[PBEsol0] PbAs₂S₄ in Pnma, under biaxial strain of +0.75% in the (010) plane (remark: doubtful: the k-points may have missed a band edge, or a crossing of bands): calculated VBM–CBM gap = 2.14 eV
[PBE] wolframite NiWO₄, +2.4% [100] uniaxial strain, lateral dimensions fixed (remark: doubtful): calculated VBM–CBM gap = 0.66 eV; vs experiment: unstrained NiWO4 (wolframite, P2/c): band gap = 2.97 eV
[LDA] Sn6S3SeTe2 in C2/m, on the lattice of Pb6S3SeTe2: calculated VBM–CBM gap = 0.00 eV
[HSE06] IrCoSi₂ in P2₁, with the lattice vectors of IrCoGe₂: calculated VBM–CBM gap = 0.00 eV
[HSE06] Li₂NiMn₃O₈ in R3̄m, under biaxial strain of +1% in the (0001) plane (remark: not the ground state): calculated VBM–CBM gap = 2.15 eV
[PBE] Ga₄PAs₂Sb in Amm2, with the lattice vectors of In₄PAs₂Sb: calculated VBM–CBM gap = 0.00 eV
[LDA] Cu in Im3̄m, under 9 GPa pressure: calculated VBM–CBM gap = 0.00 eV; vs experiment: Cu (phase not stated) at ambient pressure: band gap = 0 eV (a metal, no gap)
[HSE06] ordered KCl₀.₈I₀.₂ in R3̄m: calculated VBM–CBM gap = 4.72 eV
[AM05] ZnLu₂O₄ in I4/mmm: calculated VBM–CBM gap = 0.74 eV
[PBE] rock-salt PbTe in Fm-3m: calculated VBM–CBM gap = 0.73 eV; vs experiment: band gap = 0.31 eV (rock salt, 300 K)
[r2SCAN+rVV10] PbSiP₂ in R3m, under biaxial strain of -0.8% in the (0001) plane: calculated VBM–CBM gap = 0.15 eV
[r2SCAN+rVV10] Hf₃NbO₈ in P4̄m2, under biaxial strain of +1.6% in the (110) plane: calculated VBM–CBM gap = 0.00 eV
[rev-vdW-DF2] 4H-SiC: calculated VBM–CBM gap = 2.25 eV; vs experiment: band gap = 3.25 eV (4H, 300 K)
[GW (G₀W₀@PBE)] InAlSb2 in P-4m2, -1.5% biaxial strain in the (001) plane: calculated VBM–CBM gap = 1.10 eV
[PBE0@PBE] ordered Ge₀.₅Si₀.₅S₂ in I4̄, +1.5% [001] uniaxial strain: calculated VBM–CBM gap = 4.10 eV
[HSE06] ordered ZnS₀.₅Se₀.₅ in R3m: calculated VBM–CBM gap = 2.49 eV
[B3LYP] In₂Al₃P₄As in R3m: calculated VBM–CBM gap = 2.65 eV
[rev-vdW-DF2] BiSbTe3 in R3m (remark: doubtful: the gap is so narrow that the bands may be crossed or inverted): calculated VBM–CBM gap = 0.07 eV
[HSE06@PBE] ordered GaTe₀.₂₅Se₀.₇₅ in P3m1, -0.5% [0001] uniaxial strain: calculated VBM–CBM gap = 1.05 eV
[vdW-DF-cx] Hf₅MoC₄ in P3̄m1, under 6 GPa pressure: calculated VBM–CBM gap = 0.00 eV
[HSE06] LaLuY₂O₆ in Pm, -1% [010] uniaxial strain: calculated VBM–CBM gap = 5.42 eV
[PBEsol] BaPbZr2O6 in Cm, -1.5% biaxial strain in the (100) plane: calculated VBM–CBM gap = 3.44 eV
[r2SCAN] HfN in P6₃/mmc, +1.6% [0001] uniaxial strain, lateral dimensions fixed: calculated VBM–CBM gap = 0.00 eV; vs experiment: unstrained HfN (Fm-3m): band gap = 0 eV (a metal, no gap)
[PBE0@PBE] Si in C2/m, +3.6% [100] uniaxial strain, lateral dimensions fixed: calculated VBM–CBM gap = 1.53 eV; vs experiment: unstrained Si (phase not stated): band gap = 1.12 eV (298 K, indirect, bulk)